DFT results

[LAK] Ge7C (space group P-43m) (remark: doubtful: it includes the strain energy of another functional's geometry): energy of mixing from C and Ge in the Fd-3m structure = 332.0 meV/atom
[DFT-PBE] GeC7 (space group P-43m): energy of mixing from C and Ge in the Fd-3m structure = 696.2 meV/atom
[DFT-PBE] 3C-GeC: energy of mixing from C and Ge in the Fd-3m structure = 378.1 meV/atom